Compound & System & Method & Remark & Result \\
\hline
bare Si0.5Ge0.5(100), with buckled dimers (p(2×2)) & C atom (in CO; bonded to O, and to Si of the surface) of reacted Mo(CO)6 (split into C5MoO5 (on Ge and Si) and CO (on Si)), coverage 0.82 per nm² & r2SCAN ΔSCF on r2SCAN+rVV10 geometries & its lab check passed, but had no case like this; one random arrangement of the alloy; other products may be lower; less sure, as electrons probably drifted into a level that the hole pulls down & C 1s core ionization energy (relative to the vacuum level of the surface with no adsorbate, calibrated using one experimental peak) 291.58 eV \\
Si(100)-(2×1):H,OH with one of each on every dimer and all OH along the same edge of the row & C atom (in C12H31MoN4; bonded to 3 H and N; C-N 1.47 Å; one of 2 alike) of reacted Mo(NtBu)2(NMe2)2 (turned into C12H31MoN4 (with H from the slab, on O)), coverage = 0.42/nm2 & HSE06 ΔSCF on r2SCAN+rVV10 geometries & its lab check passed, but had no case like this; the surface is metastable, as it has a lower form; other products may be lower & C 1s core ionization energy (relative to the vacuum level of the surface with no adsorbate, calibrated using one experimental peak) 290.00 eV \\
bare wurtzite ZnO(10-10) & C atom (in C2H6In; bonded to 3 H and In; one of 2 alike) of the adsorbed product of the step InMe3 → InMe2* + Me*, coverage 0.75 per nm² & PBEsol ΔSCF on r2SCAN+rVV10 geometries & its lab check passed, but had no case like this; the product may have lower forms & C 1s core ionization energy (relative to the vacuum level of the surface with no adsorbate, calibrated using one experimental peak) 289.10 eV \\
hydroxylated α-cristobalite SiO$_2$(101) (single silanols, 4.9 OH/nm²) & C atom (in C8H20HfN2; bonded to 3 H and C; one of 4 alike) of the adsorbed product of the step O-Hf(NEt2)3* + H → O-Hf(NEt2)2* + HNEt2 (earlier: Hf(NEt2)4 binds at O-H and loses NEt2 as HNEt2), coverage = 0.61/nm2 & PBEsol ΔSCF on r2SCAN+rVV10 geometries & its lab check passed, but had no case like this; the product may have lower forms & C 1s core ionization energy (relative to the vacuum level of the surface with no adsorbate, calibrated using one experimental peak) 289.96 eV \\
hydroxylated monoclinic HfO2(-111), with 2.3 terminal OH, 2.3 bridging OH and 2.3 H2O per nm² & C atom (in C8H26N4Zr; bonded to 3 H and N; one of 8 alike) of reacted Zr(NMe2)4 (turned into C8H26N4Zr (with H2 from the slab, on O)), coverage 0.76 per nm² & HSE06 ΔSCF on r2SCAN+rVV10 geometries & its lab check passed, but had no case like this; other products may be lower & C 1s core ionization energy (relative to the vacuum level of the surface with no adsorbate, calibrated using one experimental peak) 291.19 eV \\
adsorbate-free Mo(110) & C atom (bonded to 3 H and C, and to Mo of the surface) of intact adsorbed Ta(NtBu)(NEt2)3, coverage = 0.65/nm2 & PBEsol ΔSCF on r2SCAN+rVV10 geometries & its lab check passed, but had no case like this & E$_B$(C 1s) (E$_F$ = 0, calibrated to one experimental line) 284.57 eV \\
bare Cu$_2$O(111) surface & C atom (bonded to 3 H and C; one of 2 alike) of intact adsorbed iPrOH, coverage = 0.81/nm2 & r2SCAN ΔSCF on r2SCAN+rVV10 geometries & its lab check passed, but had no case like this; another termination may be more stable; the surface is metastable, as it has a lower form; includes a rearrangement of the slab & C 1s core ionization energy (relative to the vacuum level of the surface with no adsorbate, calibrated using one experimental peak) 290.29 eV \\
bare TiN(100) & C atom (in C10H24N3W; bonded to N and 3 C; one of 2 alike) of the adsorbed product of the step W(NtBu)2(NMe2)2 → W(NtBu)2(NMe2)* + NMe2*, coverage 0.86 per nm² & PBEsol ΔSCF on r2SCAN+rVV10 geometries & its lab check passed, but had no case like this; the product may have lower forms; the hole is probably overscreened in this small cell; a charge-transfer final state, so the main line may lie higher & E$_B$(C 1s) (E$_F$ = 0, calibrated to one experimental line) 286.80 eV \\
hydroxylated α-Al2O3(0001), with 15.3 bridging OH per nm² & C atom (in a molecule with no bond to the surface; bonded to O and Ru; one of 3 alike) of intact adsorbed tricarbonyl(2,3-dimethylbutadiene)ruthenium, coverage 0.73 per nm² & PBEsol ΔSCF on r2SCAN+rVV10 geometries & its lab check passed, but had no case like this & C 1s core ionization energy (relative to the vacuum level of the surface with no adsorbate, calibrated using one experimental peak) 291.73 eV \\
Ir(111), with a quarter layer of O in fcc hollows (2×2) & C atom (bonded to 3 H and Al) of intact adsorbed AlMeCl2, coverage 0.98 per nm² & r2SCAN ΔSCF on r2SCAN+rVV10 geometries & its lab check passed, but had no case like this; at best metastable, as a reacted form is lower & E$_B$(C 1s) (E$_F$ = 0, calibrated to one experimental line) 282.72 eV \\
pristine (-111) facet of m-ZrO$_2$ & C atom (in C12H10Co2O6; bonded to 3 C and Co) of reacted dicobalt hexacarbonyl tert-butylacetylene (rearranged), coverage = 0.75/nm2 & PBEsol ΔSCF on r2SCAN+rVV10 geometries & its lab check passed, but had no case like this; other products may be lower & C 1s core ionization energy (relative to the vacuum level of the surface with no adsorbate, calibrated using one experimental peak) 290.39 eV \\
hydroxylated rutile SnO$_2$(110), 4.7 OH_t and 4.7 OH_b per nm² & C atom (in CH3In; bonded to 3 H and In) of the adsorbed product of the step O-H* + O-InMe2* → (O)2InMe* + CH4 (earlier: InMe3 binds at O-H and loses Me as CH4), coverage = 0.78/nm2 & r2SCAN ΔSCF on r2SCAN+rVV10 geometries & its lab check passed, but had no case like this; the product may have lower forms & C 1s core ionization energy (relative to the vacuum level of the surface with no adsorbate, calibrated using one experimental peak) 289.31 eV \\